Calculated properties

r²SCAN run on YSr2SbO6 (space group Fm-3m) finished: theoretical Eg (direct) = 4.556 eV